First-principles data

Ta at the Zr position in a sheet of ordered Zr0.5Ti0.5SeTe (1 out of 12) was studied in DFT-PBEsol (remark: doubtful), where its M_tot per cell equals 2.915 Bohr magnetons and its largest single-site spin moment (m_max) equals 0.204 Bohr magnetons. Within vdW-DF, a neutral N vacancy (site 4 of 4) in Y2InAlN4 (Pm) (32-atom cell) (remark: doubtful: the moment doesn't fit the electron count, so bands are partly filled on this k-mesh) is found to have a M_tot per cell of 0.854 Bohr magnetons and a largest single-site spin moment (m_max) of 0.108 Bohr magnetons. Within MS1, Sb at the Te position (site 5 of 6) in trigonal MgCd2Te3 (P3m1, #156) (1 out of 18) (remark: doubtful: the moment doesn't fit the electron count, so bands are partly filled on this k-mesh) is found to have a M_tot per cell of 0.587 Bohr magnetons and a largest single-site spin moment (m_max) of 0.087 Bohr magnetons. N at the O position (site 6 of 8) in monoclinic ordered Mg0.25Cd0.5Zn0.25O (Cm, #8) (x_N = 6.25%) was studied in r²SCAN+D3(BJ), where its M_tot per cell equals 1 Bohr magnetons and its largest single-site spin moment (m_max) equals 0.641 Bohr magnetons. Within TASK, Ca substituting for Mg (site 1 of 2) in Mg3VO4 (Cmmm) (1 in 12) is found to have a M_tot per cell of 0.000 Bohr magnetons and a largest single-site spin moment (m_max) of 2.678 Bohr magnetons. Within DFT-HSE06, Al at the Zn position in monoclinic ordered Mg0.25Cd0.5Zn0.25Te (Pm, #6) (1 out of 4) (remark: doubtful) is found to have a M_tot per cell of 0.000 Bohr magnetons and a largest single-site spin moment (m_max) of 0.000 Bohr magnetons. Within DFT-r2SCAN, a neutral C vacancy defect in tetragonal Al4CN2O (I-42m, #121) (40 atoms per supercell) is found to have a M_tot per cell of 2 Bohr magnetons and a largest single-site spin moment (m_max) of 0.070 Bohr magnetons. Within SOGGA, Mn at the Ni position in rhombohedral La2CoNiO6 (R-3, #148) (1 out of 4) (remark: doubtful: the moment doesn't fit the electron count, so bands are partly filled on this k-mesh) is found to have a M_tot per cell of 11.26 Bohr magnetons and a largest single-site spin moment (m_max) of 2.846 Bohr magnetons.